Calculated properties

When cubic Ru (elemental ruthenium) (space group Fm-3m) is calculated with PBE, the N(E) within ~0.2 eV of E_F is 1.122 states/eV per atom and the Fermi velocity averaged over the Fermi surface is 6.639 10⁵ m/s.

When hexagonal RuBC (space group P-6m2) (constrained to the CoBC lattice) is calculated with PBE, the N(E) within ~0.2 eV of E_F is 0.799 states/eV per atom.

When HfTaMoSi6 (space group P2) is calculated with SCAN, the N(E) within ~0.2 eV of E_F is 0.272 states/eV per atom.

We ran PBE on hexagonal Ti4SiPd (space group P-6m2) (remark: doubtful) and found that its N(E) within ~0.2 eV of E_F is 0.929 states/eV per atom.

We ran RPBE on monoclinic Pt3NiSi4 (space group Pm) and found that its N(E) within ~0.2 eV of E_F is 0.287 states/eV per atom.

When rhombohedral ZrTaW2Mo4 (space group R-3m) is calculated with PBE, the N(E) within ~0.2 eV of E_F is 0.622 states/eV per atom.

When a 2D sheet of PtSeTe is calculated with PBE+D3(BJ), the N(E) within ~0.2 eV of E_F is 0.307 states/eV per atom.

We ran PW91 on tetragonal La2MnCoSi2 (space group P-4m2) and found that its N(E) within ~0.2 eV of E_F is 0.897 states/eV per atom, its spin polarization P close to the Fermi level is -43.08 % and its largest atomic spin magnetic moment is 1.220 Bohr magnetons.

We ran PBE on Ba2PbSnO6 (space group P4/mmm) (remark: doubtful) and found that its N(E) within ~0.2 eV of E_F is 0.081 states/eV per atom.

We ran r2SCAN+SOC on rhombohedral TiTa2NbN4 (space group R3m) and found that its N(E) within ~0.2 eV of E_F is 0.421 states/eV per atom.

When Ti2CuAl (space group P4/mmm) (+5.4% shear strain between [001] and [110]) is calculated with PBEsol, the N(E) within ~0.2 eV of E_F is 0.982 states/eV per atom, the E_strained − E_unstrained is 14.01 meV/atom and the shear stress τ is 5.557 GPa.

When monoclinic Te (tellurium) (space group C2/m) is calculated with r2SCAN+rVV10 (remark: doubtful), the N(E) within ~0.2 eV of E_F is 0.159 states/eV per atom.